DFT results

When hafnium disilicide (HfSi2) (space group P6422) (lattice parameters set to TaSi2 values) is calculated with HSE06, the theoretical band gap is 0.00 eV. As measured, unstrained HfSi2 (Cmcm) has a band gap of 0 eV (metallic, no gap).
When lutetium(III) selenide (Lu2Se3) (space group C2/m) is calculated with MGGAC, the theoretical smallest direct gap is 2.458 eV.
We ran HSE06 on SrCaPt2Cd (space group Imm2) (remark: without LO-TO splitting) and found that its highest zone-center phonon is 178 cm-1.
We ran optB86b-vdW on CaLaPd (space group Cmcm) and found that its theoretical band gap is 0.00 eV.